Computed values

Au (111) on top of TaO$_{2}$ (100) by r2SCAN+rVV10 -> work of separation W$_{sep}$ 0.863 J/m², minimum interfacial distance 2.82 Å, V$_{CPD}$ 0.988 eV
Ir (100) on top of CaTiO$_{3}$ (010) by r2SCAN+rVV10 (remark: this method failed a lab check: work of separation) -> work of separation W$_{sep}$ 2.34 J/m²
OsSi (110) on top of cubic PbTiO$_{3}$ (110) by r2SCAN+rVV10 -> work of separation W$_{sep}$ 2.09 J/m², minimum interfacial distance 1.69 Å, dipole potential step across the interface 1.97 eV
Hf$_{2}$S (10-12) on top of Ru (10-10), fit 3 by r2SCAN+rVV10 -> work of separation W$_{sep}$ 4.58 J/m², minimum interfacial distance 2.42 Å, V$_{CPD}$ -0.967 eV